DFT results

According to r2SCAN+U, a (01-12) slab of rhombohedral CuF6Ni in R-3 (outermost layer a half-occupied layer of F, subsurface 2 F and CuNi) has an E_SS − E_V (filled surface states) of 0.68 eV, a depth of empty surface states below the conduction band minimum of 0.41 eV and a mean of the two principal surface stresses (tension positive) of 0.3 N/m. According to r²SCAN, the (101) surface of BaCu2S2 in I4/mmm (ending in S over Cu) has an E_SS − E_V (filled surface states) of 0.26 eV and a mean of the two principal surface stresses (tension positive) of -0.3 N/m. At the r²SCAN level, the (103) surface of T′-La2CuO4 in I4/mmm (ending in half a plane of O over O and La) shows an E_SS − E_V (filled surface states) of 0.12 eV and a mean of the two principal surface stresses (tension positive) of 0.9 N/m. At the r²SCAN level, a (20-1) slab of monoclinic F8RhSr2 in C2/m (outermost layer F, subsurface F and Sr) shows an E_SS − E_V (filled surface states) of 0.32 eV and a mean of the two principal surface stresses (tension positive) of 0.4 N/m. According to r²SCAN, a (100) slab of orthorhombic LaO9Sb3 in Cmcm (outermost layer 2 O, subsurface LaSb3O5) has an E_SS − E_V (filled surface states) of 0.72 eV, a depth of empty surface states below the conduction band minimum of 0.16 eV and a mean of the two principal surface stresses (tension positive) of 0.2 N/m. At the r2SCAN+rVV10 level, the (100) surface of Ba5Fe4S11 in Pmn21 (ending in S over Ba and BaS) shows an E_SS − E_V (filled surface states) of 0.15 eV and a mean of the two principal surface stresses (tension positive) of 0.3 N/m. At the r²SCAN level, a (10-10) slab of trigonal BaCa2MgO8Si2 in P-3 (outermost layer a half-occupied layer of BaMg, subsurface O) shows an E_SS − E_V (filled surface states) of 0.30 eV and a mean of the two principal surface stresses (tension positive) of 0.3 N/m. At the r2SCAN+rVV10 level, a (100) slab of tetragonal Al2Se4Te in I4/m (outermost layer 2 Se, subsurface Al2Te) shows an E_SS − E_V (filled surface states) of 0.10 eV, a depth of empty surface states below the conduction band minimum of 0.20 eV and a mean of the two principal surface stresses (tension positive) of 0.2 N/m. According to r²SCAN, a (100) slab of orthorhombic La2O5Sn in Pnma (outermost layer 2 O, subsurface LaSnO) has an E_SS − E_V (filled surface states) of 0.41 eV, a depth of empty surface states below the conduction band minimum of 2.60 eV and a mean of the two principal surface stresses (tension positive) of 0.6 N/m. At the r2SCAN+rVV10 level, a (001) slab of orthorhombic AgBaSSe2Y in Cmcm (outermost layer a half-occupied layer of BaAgS, subsurface Se) shows an E_SS − E_V (filled surface states) of 0.15 eV and a mean of the two principal surface stresses (tension positive) of 0.0 N/m. At the r²SCAN level, the (01-15) surface of SrCa2V2O8 in R-3 (ending in O over O and O) shows an E_SS − E_V (filled surface states) of 0.39 eV and a mean of the two principal surface stresses (tension positive) of 1.0 N/m. At the r2SCAN+rVV10 level, the (001) surface of Ba3BAsS7 in Pnma (ending in half a plane of S over As) shows an E_SS − E_V (filled surface states) of 0.11 eV and a mean of the two principal surface stresses (tension positive) of 0.0 N/m. According to r²SCAN, the (010) surface of Ca2InOsO6 in P21/c (ending in O over O) has an E_SS − E_V (filled surface states) of 0.17 eV, a depth of empty surface states below the conduction band minimum of 0.30 eV and a mean of the two principal surface stresses (tension positive) of -0.1 N/m. According to r2SCAN+U, a (010) slab of double perovskite NiO6Sr2U (outermost layer a half-occupied layer of O, subsurface a half-occupied layer of O and Sr) has an E_SS − E_V (filled surface states) of 0.31 eV and a mean of the two principal surface stresses (tension positive) of -0.3 N/m. At the r²SCAN level, a (100) slab of HP2-S2Si (outermost layer 2 S, subsurface Si) shows an E_SS − E_V (filled surface states) of 0.43 eV and a mean of the two principal surface stresses (tension positive) of 0.0 N/m. At the r2SCAN+rVV10 level, a (001) slab of monoclinic C8H10K4O13 in C2 (outermost layer H, subsurface KO2) shows an E_SS − E_V (filled surface states) of 0.18 eV and a mean of the two principal surface stresses (tension positive) of -0.1 N/m. According to r²SCAN, a (31-40) slab of hexagonal Ba3Cl3F6In in P63/m (outermost layer 2 Cl, subsurface BaCl (out of BaClF6), 2 F (out of BaClF6), Ba, Ba, In, 2 Cl, BaClF4 (out of BaClF6), 6 F (out of BaClF6) and Ba) has an E_SS − E_V (filled surface states) of 0.11 eV and a mean of the two principal surface stresses (tension positive) of 0.5 N/m. At the r²SCAN level, a (010) slab of columbite CaNb2O6 (outermost layer 2 O, subsurface 2 O and 2 O) shows an E_SS − E_V (filled surface states) of 0.19 eV and a mean of the two principal surface stresses (tension positive) of 0.8 N/m. According to r2SCAN+U, the (01-12) surface of Zn2FeAl3O8 in R-3m (ending in half a plane of Al2O4 over Zn) has an E_SS − E_V (filled surface states) of 0.53 eV and a mean of the two principal surface stresses (tension positive) of 0.9 N/m. At the r²SCAN level, a (100) slab of strontianite (CO3Sr) in Pnma (outermost layer CO3, subsurface 2 Sr) shows an E_SS − E_V (filled surface states) of 0.55 eV and a mean of the two principal surface stresses (tension positive) of 0.2 N/m. According to r²SCAN, a (110) slab of 3C-CSi (outermost layer CSi, subsurface CSi) has an E_SS − E_V (filled surface states) of 0.54 eV, a depth of empty surface states below the conduction band minimum of 0.57 eV and a mean of the two principal surface stresses (tension positive) of -0.8 N/m. According to r²SCAN, the (10-11) surface of CaRu2O6 in P-31m (ending in O over O and Ru) has an E_SS − E_V (filled surface states) of 0.36 eV and a mean of the two principal surface stresses (tension positive) of 0.7 N/m. At the r²SCAN level, a (011) slab of syngenite K2Ca(SO4)2·H2O (outermost layer H (out of H2O), subsurface O, OH (out of H2O) and O) shows an E_SS − E_V (filled surface states) of 0.14 eV and a mean of the two principal surface stresses (tension positive) of 0.3 N/m. At the r2SCAN+U level, a (10-12) slab of trigonal MnO9Sn2Sr3 in P-3m1 (outermost layer a half-occupied layer of O, subsurface Sr3MnSn2O3) shows an E_SS − E_V (filled surface states) of 0.25 eV and a mean of the two principal surface stresses (tension positive) of 0.7 N/m. At the r²SCAN level, the (11-20) surface of Sc3AlO6 in R-3 (ending in half a plane of Sc over O) shows an E_SS − E_V (filled surface states) of 0.13 eV, a depth of empty surface states below the conduction band minimum of 1.72 eV and a mean of the two principal surface stresses (tension positive) of 0.0 N/m. At the r2SCAN+rVV10 level, a (100) slab of orthorhombic Cl3Cs2O3Re in Pnma (outermost layer Cs, subsurface O) shows an E_SS − E_V (filled surface states) of 0.30 eV and a mean of the two principal surface stresses (tension positive) of 0.1 N/m. According to r²SCAN, a (001) slab of orthorhombic CuLaN4Zr2 in Cmcm (outermost layer a half-occupied layer of LaCuN, subsurface N) has an E_SS − E_V (filled surface states) of 0.15 eV and a mean of the two principal surface stresses (tension positive) of 0.3 N/m. At the r²SCAN level, a (010) slab of monoclinic IrLa2LiO6 in P21/c (outermost layer O, subsurface O) shows an E_SS − E_V (filled surface states) of 0.25 eV and a mean of the two principal surface stresses (tension positive) of -0.1 N/m. According to r²SCAN, a (112) slab of orthorhombic Co3Rb2S4 in Ibam (outermost layer S, subsurface Rb) has an E_SS − E_V (filled surface states) of 0.18 eV and a mean of the two principal surface stresses (tension positive) of 0.3 N/m. According to r²SCAN, a (010) slab of monoclinic In2O5Sr2 in C2/m (outermost layer In2O5Sr2, subsurface In2O5Sr2) has an E_SS − E_V (filled surface states) of 0.20 eV and a mean of the two principal surface stresses (tension positive) of 1.9 N/m. At the r²SCAN level, a (100) slab of orthorhombic In2O12W3 (outermost layer O, subsurface O and WO) shows an E_SS − E_V (filled surface states) of 0.48 eV, a depth of empty surface states below the conduction band minimum of 0.15 eV and a mean of the two principal surface stresses (tension positive) of 0.8 N/m. At the r²SCAN level, a (110) slab of monoclinic CuO3Ta in C2/m (outermost layer O, subsurface O and Cu) shows an E_SS − E_V (filled surface states) of 0.89 eV and a mean of the two principal surface stresses (tension positive) of 0.8 N/m.